Simulation summary

| crystal | system | functional | remark | O 1s binding energy shift in the initial-state approximation, relative to the O mean in the pristine film [eV] | initial-state contribution to the O 1s binding energy shift, referenced to the same atom with no defect present [eV] |
|---|---|---|---|---|---|
| amorphous In-Ga mixed oxide with a molar In-to-Ga ratio of 1:5 | O atom (bonded to 1 In and 2 Ga; 3.54 Å from the defect) at interstitial H (charge -1; as a hydroxyl; nearest metals Ga at 2.5 Å, Ga at 2.6 Å, Ga at 2.8 Å, Ga at 3.0 Å and Ga at 3.2 Å) | r2SCAN meta-GGA | not checked against measurements; a learned potential made the glass; metals trap two of the electrons, and in HSE06 such forms are almost never as stable as charge +1; includes a lasting rearrangement of the glass; without the cell's charged background, about 0.2 eV higher per unit of positive charge; with the core hole its sign may differ | 0.33 | -0.37 |
| In-Ga-Zn oxide (amorphous, 5:1:3 metal atomic ratio) | O atom (bonded to 4 In; 2.71 Å from the defect) at interstitial H (charge -1; as H on metal; nearest metals Zn at 1.7 Å, In at 1.9 Å, In at 2.7 Å, In at 3.3 Å and Ga at 3.3 Å) | r2SCAN meta-GGA | not checked against measurements; a learned potential made the glass; usually not the lowest form at this charge; without the cell's charged background, about 0.2 eV higher per unit of positive charge; with the core hole its sign may differ | -0.08 | -0.28 |
| In-Ga-Zn oxide (amorphous, 1:4:1 metal atomic ratio) | O atom (bonded to 1 In, 1 Ga and 1 Zn; 3.38 Å from the defect) at an O vacancy with one H 2.6 Å away (charge -1; as H on metal; the missing O was bonded to 1 In and 2 Ga; the metals nearest to the vacant site are Ga at 1.4 Å, In at 1.9 Å, Ga at 2.1 Å, Zn at 3.1 Å and Ga at 3.4 Å) | r2SCAN meta-GGA | not checked against measurements; a learned potential made the glass; metals trap two of the electrons, and in HSE06 such forms are almost never as stable as charge +1; without the cell's charged background, about 0.2 eV higher per unit of positive charge; with the core hole its sign may differ | -0.67 | -0.07 |
| amorphous In-Ga mixed oxide with a molar In-to-Ga ratio of 1:1 | O atom (bonded to 1 In and 2 Ga; 2.55 Å from the defect) at an O vacancy with one H 3.2 Å away (charge -1; as H on metal; the missing O was bonded to 3 In and 1 Ga; the metals nearest to the vacant site are Ga at 1.7 Å, In at 1.8 Å, In at 2.5 Å, Ga at 3.6 Å and Ga at 3.7 Å) | r2SCAN meta-GGA | not checked against measurements; a learned potential made the glass; metals trap two of the electrons, and in HSE06 such forms are almost never as stable as charge +1; without the cell's charged background, about 0.2 eV higher per unit of positive charge; with the core hole its sign may differ | -0.13 | 0.28 |
| In-Ga-Zn oxide (amorphous, 4:1:1 metal atomic ratio) | O atom (bonded to 3 In and 1 Zn; 3.85 Å from the defect) at an O vacancy with one H 4.2 Å away (charge -1; as H on metal; the missing O was bonded to 1 In and 2 Ga; the metals nearest to the vacant site are Zn at 1.7 Å, In at 1.8 Å, In at 2.3 Å, In at 2.4 Å and Ga at 3.5 Å) | r2SCAN meta-GGA | not checked against measurements; a learned potential made the glass; metals trap two of the electrons, and in HSE06 such forms are almost never as stable as charge +1; without the cell's charged background, about 0.2 eV higher per unit of positive charge; with the core hole its sign may differ | 0.07 | -0.12 |
| amorphous Ga-Zn mixed oxide with a molar Ga-to-Zn ratio of 2:1 | O atom (bonded to 3 Ga; to 4 Ga without the defect; 3.97 Å from the defect) at an O vacancy holding two H (charge +2; as one H on metal and a hydroxyl; the missing O was bonded to 2 Ga and 1 Zn; nearest metals Ga at 1.7 Å, Zn at 2.0 Å, Ga at 2.5 Å, Zn at 2.9 Å and Ga at 3.1 Å) | r2SCAN meta-GGA | not checked against measurements; a learned potential made the glass; includes a lasting rearrangement of the glass; without the cell's charged background, about 0.2 eV higher per unit of positive charge; with the core hole its sign may differ | 0.46 | 0.82 |
| amorphous Ga2O3 | O atom (bonded to 3 Ga; 3.79 Å from the defect) at interstitial H (charge +1; as a hydroxyl; nearest metals Ga at 2.4 Å, Ga at 2.5 Å, Ga at 2.8 Å, Ga at 3.0 Å and Ga at 3.1 Å) | r2SCAN meta-GGA | not checked against measurements; a learned potential made the glass; includes a lasting rearrangement of the glass; without the cell's charged background, about 0.2 eV higher per unit of positive charge; with the core hole its sign may differ | -0.69 | -0.10 |
| amorphous In-Ga mixed oxide with a molar In-to-Ga ratio of 1:2 | O atom (bonded to 3 Ga; 2.82 Å from the defect) at an O vacancy with one H 4.3 Å away (charge +1; as H on metal; the missing O was bonded to 1 In and 2 Ga; the metals nearest to the vacant site are Ga at 1.9 Å, In at 2.0 Å, Ga at 2.3 Å, In at 2.9 Å and Ga at 3.5 Å) | r2SCAN meta-GGA | not checked against measurements; a learned potential made the glass; without the cell's charged background, about 0.2 eV higher per unit of positive charge; with the core hole its sign may differ | 0.58 | 0.58 |